compound	space group	system	method	out-of-plane strain normal to (0001) [%]
trigonal Co10 Cu1 Ni1	No. 156	-1.6% biaxial strain in the (0001) plane	PBE	0.868